formula & symmetry & system & method & theoretical widest gap near the Fermi level [eV] & theoretical gap between filled and empty levels [eV] & lab value \\
\hline
red lead & P4$_2$/mbc & Na on the Pb site (6-fold site), 1/12 substitution & DFT-HSE06 & 1.544 & 0.000 & undoped Pb3O4 (red lead, P42/mbc): band gap = 2.14 eV \\